Calculated properties

| compound | space group | case | functional | volume [Å³ per atom] |
|---|---|---|---|---|
| GaAlN2 | R3m | -0.8% biaxial strain in the (0001) plane | PBEsol | 10.8 |